Computed values

MgHfPt2 in Cmcm | r²SCAN | CIE 1976 lightness: 80 | a* value: 5 | color parameter b*: 24 | C* value in CIELAB color space: 24
CuAu I | r²SCAN | CIE 1976 lightness: 84 | a* value: 1 | color parameter b*: 11 | C* value in CIELAB color space: 11